Computed values

[LC-ωPBE-D3(BJ)/SMD//B3LYP-D4] aqueous cleavage of the Si-Si bond of SiH-Si at a corner of a ten-atom cage cut from silicon and capped with H, as on a (111) face (a cluster model of silicon) by HF, 1 M etchant, 3 more waters treated explicitly, associative channel (remark: this method missed its lab check; the change with temperature is unreliable): log10 k (Eyring, per bond, k in s⁻¹, 80 °C, 1 M etchant) = -9.8
[DLPNO-CCSD(T)/CBS//B3LYP-D4 plus ωB97M-V/SMD solvation] cleavage of the Si–C bond in Si(OH)₃-CH₂SiH₃ (model cluster for SiC or SiCO) by aqueous OH⁻, 1 M etchant, 2 more waters treated explicitly, associative channel (remark: this method missed its lab check; the change with temperature is unreliable): log10 k (Eyring, per bond, k in s⁻¹, 80 °C, 1 M etchant) = -1.6
[PBE0-D3(BJ)/SMD//B3LYP-D4] the aqueous cleavage of the Ge-O bond of GeH2(SiH3)-OH (a cluster model of SiGe) by HF with H3O⁺, 3 further explicit waters, etchant at 1 mol/L, its parts already together, associative path (remark: this method missed its lab check; the change with temperature is unreliable; rough, as its top isn't a saddle): decadic logarithm of the Eyring–Polanyi rate per bond in s⁻¹ at 80 °C with the pre-formed etchant complex at 1 mol dm⁻³ = 7.2
[ωB97M-V/C-PCM//B3LYP-D4] Ge-Si bond oxidation in an aqueous medium with H₂O₂ as the oxidizing agent (SiGe represented by a Ge(OH)₂F-SiH₃ cluster), stepwise oxidation mechanism, 3 additional explicit waters, etchant concentration 1 mol/L (remark: this method missed its lab check; the change with temperature is unreliable; ωB97M-V's barriers for Ge and SiGe are far above those from measured etch rates): log10 k (Eyring, per bond, k in s⁻¹, 80 °C, 1 M etchant) = -1.5
[r2SCAN-D4/SMD//B3LYP-D4] Si–N bond cleavage in Si(NH₂)₃-NHBH₂ (a cluster model of SiBN) by HF₂⁻ in aqueous solution, 1 M etchant, 3 more waters treated explicitly, associative channel (remark: this method missed its lab check; the change with temperature is unreliable; probably overstates the barrier, as another protonated group would leave first; a lower path may exist; ωB97M-V's Si-N barriers are far below those from measured etch rates): log10 k (Eyring, per bond, k in s⁻¹, 80 °C, 1 M etchant) = -0.7
[LC-ωPBE-D3(BJ)/SMD//B3LYP-D4] cleavage of the Si–N bond of the silicon nitride cluster model Si(NH₂)₂(OH)-NH₂ by HF in aqueous solution, 1 M etchant, 3 more waters treated explicitly, associative channel (remark: this method missed its lab check; the change with temperature is unreliable; ωB97M-V's Si-N barriers are far below those from measured etch rates): log10 k (Eyring, per bond, k in s⁻¹, 80 °C, 1 M etchant) = 9.4
[LC-ωPBE-D3(BJ)/SMD//B3LYP-D4] breaking of the Si-O bond in a cluster model of SiO₂, Si(OSiH₃)F₂-OSiH₃, on reaction with HF in the aqueous phase, no further explicit waters, etchant at 1 mol/L, associative path (remark: this method missed its lab check; the change with temperature is unreliable): log10 k (Eyring, per bond, k in s⁻¹, 80 °C, 1 M etchant) = -4.4
[r2SCAN-D4/SMD//B3LYP-D4] Si–N bond cleavage in SiH(NH₂)₂–NHSiH₃ (cluster model of H-rich nitride or polysilazane) by H₃PO₄ in aqueous solution, 1 M etchant, 3 more waters treated explicitly, associative channel (remark: this method missed its lab check; the change with temperature is unreliable; probably overstates the barrier, as another protonated group would leave first; ωB97M-V's Si-N barriers are far below those from measured etch rates): log10 k (Eyring, per bond, k in s⁻¹, 80 °C, 1 M etchant) = 9.5, log10 k (Eyring, per bond, k in s⁻¹, 160 °C, 1 M etchant) = 9.5
[ωB97M-V/C-PCM//B3LYP-D4] the aqueous cleavage of the In-O bond of In(OH)2(H2O)-OIn(OH)2(H2O) (a cluster model of In2O3) by NH3, 3 further explicit waters, etchant at 1 mol/L, a path on which the metal first binds the new group (remark: this method missed its lab check; the change with temperature is unreliable; the metal has fewer neighbors than in many solids, so may react far more easily than its film; the metal may hold too few waters; ωB97M-V's barriers on metals are below measured ones; forms with a further bridge, which can be much lower, were left out): log10 k (Eyring, per bond, k in s⁻¹, 80 °C, 1 M etchant) = 5.6
[r2SCAN-D4/SMD//B3LYP-D4] aqueous oxidation of the Ge-Ge bond of GeH2(GeH3)-GeH3 (a cluster model of germanium) by H2O2 with HCl, +3 explicit H2O, [preassociated etchant] = 1 M, one-step oxidation (remark: this method missed its lab check; the change with temperature is unreliable; ωB97M-V's barriers for Ge and SiGe are far above those from measured etch rates): decadic logarithm of the Eyring–Polanyi rate per bond in s⁻¹ at 80 °C with the pre-formed etchant complex at 1 mol dm⁻³ = -3.7
[r2SCAN-D4/SMD//B3LYP-D4] Ge–O bond cleavage in GeF₃-OGe(OH)₃ (a cluster model of GeO₂) by HF₂⁻ in aqueous solution, 1 M etchant, 3 more waters treated explicitly, associative channel (remark: this method missed its lab check; the change with temperature is unreliable): log10 k (Eyring, per bond, k in s⁻¹, 80 °C, 1 M etchant) = 5.6
[ωB97M-V/C-PCM//B3LYP-D4] aqueous cleavage of the Si-N bond of Si(NH2)3-NH2 (a cluster model of silicon nitride) by H2O2 (keeping its O-O bond), 1 M etchant, 3 more waters treated explicitly, associative channel (remark: this method missed its lab check; the change with temperature is unreliable; ωB97M-V's Si-N barriers are far below those from measured etch rates): log10 k (Eyring, per bond, k in s⁻¹, 80 °C, 1 M etchant) = 2.9
[r2SCAN-D4/SMD//B3LYP-D4] the aqueous oxidation of the Si-Si bond of SiH2(OH)-SiH2OH (a cluster model of silicon) by H2O2, 3 further explicit waters, etchant at 1 mol/L, multistep oxidation (remark: this method missed its lab check; the change with temperature is unreliable): log10 k (Eyring, per bond, k in s⁻¹, 80 °C, 1 M etchant) = 1.2
[PBE0-D3(BJ)/SMD//B3LYP-D4] the aqueous cleavage of the B-N bond of B(OH)2-NHBH2 (a cluster model of boron nitride) by F⁻, 3 further explicit waters, etchant at 1 mol/L, associative path (remark: this method missed its lab check; the change with temperature is unreliable): log10 k (Eyring, per bond, k in s⁻¹, 80 °C, 1 M etchant) = -5.4
[PBE0-D3(BJ)/SMD//B3LYP-D4] Ge-Ge scission by H2O(l) (Ge model cluster: Ge(OH)₃-GeH₃), in neat water with 3 additional explicit waters, associative route (remark: this method missed its lab check; the change with temperature is unreliable; ωB97M-V's barriers for Ge and SiGe are far above those from measured etch rates): lg(k/s⁻¹) per bond from Eyring theory in pure H2O at 80 °C = -10.8, lg(k/s⁻¹) per bond from Eyring theory in pure H2O at 160 °C = -8.1
[LC-ωPBE-D3(BJ)/SMD//B3LYP-D4] the aqueous cleavage of the Si-Si bond of Si(SiH3)(OH)2-SiH3 (a cluster model of silicon) by HO2⁻ (keeping its O-O bond), 3 further explicit waters, etchant at 1 mol/L, associative path (remark: this method missed its lab check; the change with temperature is unreliable): log10 k (Eyring, per bond, k in s⁻¹, 80 °C, 1 M etchant) = 5.9
[DLPNO-CCSD(T)/CBS//B3LYP-D4 plus ωB97M-V/SMD solvation] the aqueous cleavage of the Si-N bond of Si(NH2)(OH)2-NH2 (a cluster model of silicon nitride) by acid hydrolysis with H3O⁺, 3 further explicit waters, etchant at 1 mol/L, associative path (remark: this method missed its lab check; the change with temperature is unreliable; ωB97M-V's Si-N barriers are far below those from measured etch rates): log10 k (Eyring, per bond, k in s⁻¹, 80 °C, 1 M etchant) = 8.1, log10 k (Eyring, per bond, k in s⁻¹, 160 °C, 1 M etchant) = 9.0
[ωB97M-V/C-PCM//B3LYP-D4] Ti–O bond cleavage in TiF₃-OTi(OH)₃ (a cluster model of TiO₂) by OH⁻ in aqueous solution, extra explicit H2O: 3, etchant: 1 mol/L, reaction type: hydrolysis (remark: this method missed its lab check; the change with temperature is unreliable; the metal has fewer neighbors than in many solids, so may react far more easily than its film; the metal may hold too few waters; ωB97M-V's barriers on metals are below measured ones; forms with a further bridge, which can be much lower, were left out): log10 k (Eyring, per bond, k in s⁻¹, 80 °C, 1 M etchant) = 7.3
[r2SCAN-D4/SMD//B3LYP-D4] Si–Si bond-breaking reaction between OH⁻ and Si(GeH₃)(SiH₃)(OH)-SiH₃, a cluster model for SiGe, in water, 1 M etchant, 3 more waters treated explicitly, associative channel (remark: this method missed its lab check; the change with temperature is unreliable): log10 k (Eyring, per bond, k in s⁻¹, 80 °C, 1 M etchant) = 4.1
[ωB97M-V/C-PCM//B3LYP-D4] aqueous-phase reaction of HF and H₃O⁺ with the Si cluster model Si(SiH₃)F₂-SiH₃ that breaks the Si–Si bond, associative reaction path, 1 M etchant as a preformed complex, 3 added explicit waters (remark: this method missed its lab check; the change with temperature is unreliable): decadic logarithm of the Eyring–Polanyi rate per bond in s⁻¹ at 80 °C with the pre-formed etchant complex at 1 mol dm⁻³ = -9.5
[LC-ωPBE-D3(BJ)/SMD//B3LYP-D4] Sc–O bond cleavage in Sc(OH)F(H₂O)-OSc(OH)₂(H₂O) (a cluster model of Sc₂O₃) by OH⁻ in aqueous solution, extra explicit H2O: 3, etchant: 1 mol/L, reaction type: hydrolysis (remark: this method missed its lab check; the change with temperature is unreliable; the metal has fewer neighbors than in many solids, so may react far more easily than its film; the metal may hold too few waters; ωB97M-V's barriers on metals are below measured ones; forms with a further bridge, which can be much lower, were left out): log10 k (Eyring, per bond, k in s⁻¹, 80 °C, 1 M etchant) = 6.1
[LC-ωPBE-D3(BJ)/SMD//B3LYP-D4] wet-etch reaction in which aqueous F⁻ breaks the Si-Si bond of silicon modeled as a Si(OH)F₂-SiH₃ cluster, 1 M etchant, 3 more waters treated explicitly, associative channel (remark: this method missed its lab check; the change with temperature is unreliable): log10 k (Eyring, per bond, k in s⁻¹, 80 °C, 1 M etchant) = -1.7
[ωB97M-V/C-PCM//B3LYP-D4] cleavage of the Si–N bond of the silicon nitride cluster model Si(OH)F₂-NHSiH₃ by H₃PO₄ in aqueous solution, 1 M etchant, 3 more waters treated explicitly, associative channel (remark: this method missed its lab check; the change with temperature is unreliable; ωB97M-V's Si-N barriers are far below those from measured etch rates): log10 k (Eyring, per bond, k in s⁻¹, 80 °C, 1 M etchant) = 6.0, log10 k (Eyring, per bond, k in s⁻¹, 160 °C, 1 M etchant) = 5.0
[PBE0-D3(BJ)/SMD//B3LYP-D4] aqueous-phase reaction of HF₂⁻ with Si(OSiH₃)(OH)₂-Cl (a cluster representing SiO₂ with residual chlorine) that breaks the Si–Cl bond, 1 M etchant, 3 more waters treated explicitly, associative channel (remark: this method missed its lab check; the change with temperature is unreliable): log10 k (Eyring, per bond, k in s⁻¹, 80 °C, 1 M etchant) = 6.3
[DLPNO-CCSD(T)/CBS//B3LYP-D4 plus ωB97M-V/SMD solvation] Si–Si bond rupture in aqueous medium with OH⁻ as the etching species (silicon represented by the cluster SiH₂(OH)–SiH₂F), 1 M etchant, 3 more waters treated explicitly, associative channel (remark: this method missed its lab check; the change with temperature is unreliable): log10 k (Eyring, per bond, k in s⁻¹, 80 °C, 1 M etchant) = 5.2
[ωB97M-V/C-PCM//B3LYP-D4] Si-N bond breaking by HF(aq) plus H₃O⁺(aq) in SiCN modeled as a Si(CH₂SiH₃)(OH)₂-NHSiH₃ cluster, associative reaction path, 1 M etchant as a preformed complex, 3 added explicit waters (remark: this method missed its lab check; the change with temperature is unreliable; ωB97M-V's Si-N barriers are far below those from measured etch rates): decadic logarithm of the Eyring–Polanyi rate per bond in s⁻¹ at 80 °C with the pre-formed etchant complex at 1 mol dm⁻³ = 8.8
[r2SCAN-D4/SMD//B3LYP-D4] aqueous Si(CH₂SiH₃)F₂-CH₂SiH₃ + H₃O⁺ acid hydrolysis reaction (Si–C cleavage, cluster model of SiC or SiCO), 3 extra explicit H2O, [etchant] = 1 M, direct route, no adduct (remark: this method missed its lab check; the change with temperature is unreliable; probably too high, as the hydronium must stay beside the bond): log10 k (Eyring, per bond, k in s⁻¹, 80 °C, 1 M etchant) = -16.9, log10 k (Eyring, per bond, k in s⁻¹, 160 °C, 1 M etchant) = -12.9
[r2SCAN-D4/SMD//B3LYP-D4] aqueous cleavage of the Si-O bond of Si(CH3)3-OSi(OH)3 (a cluster model of a silylated oxide or low-k film) by water (helped by NH3), 3 extra explicit H2O, [etchant] = 1 M, direct route, no adduct (remark: this method missed its lab check; the change with temperature is unreliable): log10 k (Eyring, per bond, k in s⁻¹, 80 °C, 1 M etchant) = -1.0
[PBE0-D3(BJ)/SMD//B3LYP-D4] aqueous oxidation of the Si-H bond of Si(OH)-H on an edge of a ten-atom cage cut from silicon and capped with H, as on a (100) face (a cluster model of silicon) by HO2⁻, stepwise oxidation mechanism, 3 additional explicit waters, etchant concentration 1 mol/L (remark: this method missed its lab check; the change with temperature is unreliable): log10 k (Eyring, per bond, k in s⁻¹, 80 °C, 1 M etchant) = 5.2
[LC-ωPBE-D3(BJ)/SMD//B3LYP-D4] attack of OH⁻, accompanied by N(CH₃)₄⁺, that cleaves the Si–O bond of Si(OH)₃-OSiH₃ (a molecular model of SiO₂) in water, associative reaction path, 1 M etchant as a preformed complex, 3 added explicit waters (remark: this method missed its lab check; the change with temperature is unreliable): decadic logarithm of the Eyring–Polanyi rate per bond in s⁻¹ at 80 °C with the pre-formed etchant complex at 1 mol dm⁻³ = 4.2
[DLPNO-CCSD(T)/CBS//B3LYP-D4 plus ωB97M-V/SMD solvation] the aqueous cleavage of the Si-C bond of Si(OSiH3)(OH)2-CH3 (a cluster model of a low-k organosilicate) by OH⁻, 3 further explicit waters, etchant at 1 mol/L, associative path (remark: this method missed its lab check; the change with temperature is unreliable; B3LYP-D4 and ωB97M-V disagree, so the saddle may be misplaced): log10 k (Eyring, per bond, k in s⁻¹, 80 °C, 1 M etchant) = -7.0
[ωB97M-V/C-PCM//B3LYP-D4] Si–Si bond rupture in aqueous medium with HF₂⁻ as the etching species (silicon represented by the cluster Si(SiH₃)₂(OH)–SiH₃), 1 M etchant, 4 more waters treated explicitly, associative channel (remark: this method missed its lab check; the change with temperature is unreliable): log10 k (Eyring, per bond, k in s⁻¹, 80 °C, 1 M etchant) = 0.8